| formula | space group | functional | mean atomic volume [Å³/atom] |
|---|---|---|---|
| Sc4TiN5 | I4/mmm, tetragonal | r²SCAN | 10.9 |
| MnFe3Se4F4 | P3m1 | rev-vdW-DF2 | 16.1 |
| RbEuSe2 | R-3m | PET-OMat-S (machine-learned potential) | 33.4 |
| Ag2AsSe3 | Imm2, orthorhombic | r²SCAN | 25.9 |